Computed values

compound	system	method	remark	energy of formation from the perovskites, 0.25 SrTiO3 + 0.75 SrHfO3 [meV per formula unit]
a (110) superlattice of perovskite SrTiO3 and SrHfO3	1 and 3 cation planes in turn, stress-free	GGA-PBEsol	not checked against measurements	48.0